Calculated properties

RPBE//rev-vdW-DF2 predicts that the reaction Ti(N(CH3)2)Cl* → Ti(N(CH3)2)* + Cl* on Si-terminated C54-TiSi2(111) has an activation barrier from the adsorbed reactant of 0.60 eV. rev-vdW-DF2 gives the reaction CHNH2* → CHNH* + H* on Al-terminated γ-TiAl(110) (remark: this method missed its lab check) an activation barrier from the adsorbed reactant of 0.89 eV. r²SCAN+rVV10//rev-vdW-DF2 gives the reaction MoCp(CO)2(NO)* → Mo(cyclo[CCHCHCHCH])(CO)2(NO)* + H* on Mo(110) precovered with 1.1 (Cp) per nm² (1.75 nm² cell) (remark: the same calculation in rev-vdW-DF2 missed its lab check on clean surfaces' barriers; it may split as it lands; the barrier may be too high, as the path starts above the reactants' lowest state) an activation barrier from the adsorbed reactant of 2.25 eV. optB88-vdW//rev-vdW-DF2 gives the reaction CHCHCHCC* → CCHCHCC* + H* on Ru(10-11) (remark: the same calculation in rev-vdW-DF2 missed its lab check) an activation barrier from the adsorbed reactant of 0.54 eV. RPBE//rev-vdW-DF2 predicts that the surface reaction Al(CH₃)F_ads → AlF_ads + CH₃_ads at the Al/Ni-terminated (110) surface of NiAl has an activation barrier from the adsorbed reactant of 1.02 eV. optB88-vdW//rev-vdW-DF2 predicts that the reaction Co(tmeda)* → Co* + tmeda* on Si-terminated CoSi2(111) precovered with 2.7 Co per nm² (1.12 nm² cell, tmeda: tetramethylethylenediamine) (remark: the same calculation in rev-vdW-DF2 missed its lab check on clean surfaces' barriers; the barrier may be far too high, as the path may not begin at the reactant's lowest pose) has an activation barrier from the adsorbed reactant of 1.21 eV, a reverse activation barrier from the separately adsorbed products of 1.17 eV and an energy of the transition state less that on the clean surface, both relative to the gas of 0.36 eV. optB88-vdW//rev-vdW-DF2 gives surface decomposition of C₂H₄* to CH₂CH* + H* on the Si termination of Mo₃Si(110) (remark: the same calculation in rev-vdW-DF2 missed its lab check) an activation barrier from the adsorbed reactant of 0.73 eV and an energy of the transition state relative to the gas-phase reactant of -0.03 eV. RPBE//rev-vdW-DF2 gives the decomposition of surface-bound CO to surface-bound carbon and oxygen atoms on aluminum/iridium-terminated IrAl(110) an activation barrier from the adsorbed reactant of 3.19 eV and an energy of the transition state relative to the gas-phase reactant of 1.34 eV. r²SCAN+rVV10//rev-vdW-DF2 predicts that the surface reaction cyclo[C(O)CCHCHCCHCHCH₂](a) → CCHCHCCHCHCH₂CO(a) on the Rh(211) facet (remark: the same calculation in rev-vdW-DF2 missed its lab check; the slab's lower magnetic state isn't used) has an activation barrier from the adsorbed reactant of 0.31 eV. RPBE//rev-vdW-DF2 predicts that the cleavage of adsorbed TiNF into adsorbed TiF and one N adatom on the (N,Ti)-terminated (100) face of TiN has an activation barrier from the adsorbed reactant of 3.17 eV. optB88-vdW//rev-vdW-DF2 predicts that CH₃CHCH* dissociation to CH₃CCH* + H* on the HfN(100) surface exposing both Hf and N (remark: the same calculation in rev-vdW-DF2 missed its lab check; the program warned about an electronic state) has an activation barrier from the adsorbed reactant of 1.00 eV. r²SCAN+rVV10//rev-vdW-DF2 predicts that the reaction CH2CHCH(CH2)O* → CH2CHCHCH2* + O* on Ir(111) (remark: the same calculation in rev-vdW-DF2 missed its lab check) has an activation barrier from the adsorbed reactant of 1.03 eV. r²SCAN+rVV10//rev-vdW-DF2 predicts that surface decomposition of BBB* to B2* + B* on the Si termination of NbSi₂(101̄2) (remark: the same calculation in rev-vdW-DF2 missed its lab check; the surface itself rearranges; the saddle has no imaginary mode on a rigid slab) has an activation barrier from the adsorbed reactant of 0.47 eV. r²SCAN+rVV10//rev-vdW-DF2 gives the surface reaction CF₃C(O)₂CHC(CF₃)O_ads → CF₂C(O)CHC(CF₃)(O)O_ads + F_ads on single-crystal Cu(111) (remark: the same calculation in rev-vdW-DF2 missed its lab check) an activation barrier from the adsorbed reactant of 1.08 eV. RPBE//rev-vdW-DF2 gives the surface reaction cyclo[C(CH₂CH₃)(SiCl₃)CHCHCHCH]* → cyclo[C(CH₂CH₃)(SiCl₂)CHCHCHCH]* + Cl* over the Si-terminated (111) plane of NiSi₂ (remark: the reactant is unbound in this method, so this means little) an activation barrier from the adsorbed reactant of 1.43 eV. RPBE//rev-vdW-DF2 predicts that Rh(C₂H₅)F₂* dissociation to Rh(C₂H₅)F* + F* on the RhAl(110) surface exposing both Al and Rh has an activation barrier from the adsorbed reactant of 0.50 eV. RPBE//rev-vdW-DF2 gives the surface reaction CH₃C(C)CH_ads → CH₃CC_ads + CH_ads at the Al/Sc-terminated (111) surface of Al₃Sc an activation barrier from the adsorbed reactant of 1.27 eV. RPBE//rev-vdW-DF2 predicts that surface decomposition of CH₃F* to CH₃* + F* on the Al termination of Al₃Ti(110) has an activation barrier from the adsorbed reactant of 0.60 eV and an energy of the transition state relative to the gas-phase reactant of 0.67 eV. r²SCAN+rVV10//rev-vdW-DF2 predicts that bond scission in MoO₂* yielding MoO* + O* on hexagonal MoSi₂(101̄1) terminated by Si atoms (remark: the same calculation in rev-vdW-DF2 missed its lab check) has an activation barrier from the adsorbed reactant of 0.92 eV. rev-vdW-DF2 predicts that the reaction MoH2Cp2* → MoH2(Cp)* + (Cp)* on Mo/N-terminated β-Mo2N(001) (remark: this method missed its lab check; it probably has a faster way to split) has an activation barrier from the adsorbed reactant of 0.12 eV and an energy of the transition state relative to the gas-phase reactant of -3.77 eV. RPBE//rev-vdW-DF2 gives splitting of adsorbed cyclo[CH(SiCl)CHCHCHCH] into adsorbed Cp and adsorbed SiCl on the Co/Si-terminated (100) facet of CoSi an activation barrier from the adsorbed reactant of 0.65 eV. rev-vdW-DF2 gives the reaction OH* → H* + O* on Si-terminated ZrSi2(021) (axes c < a < b) (remark: this method missed its lab check) an activation barrier from the adsorbed reactant of 1.03 eV. optB88-vdW//rev-vdW-DF2 predicts that the reaction Ta(NH)I4* → Ta(NH)I3* + I* on N-terminated ε-TaN(10-11) (remark: the same calculation in rev-vdW-DF2 missed its lab check; a reactant or product has no intact minimum) has an activation barrier from the adsorbed reactant of 0.04 eV. r²SCAN+rVV10//rev-vdW-DF2 predicts that the reaction CH3N(C)CH2CCH* → CH3N(C)CH2C* + CH* on Ni(111) (remark: the same calculation in rev-vdW-DF2 missed its lab check) has an activation barrier from the adsorbed reactant of 1.27 eV.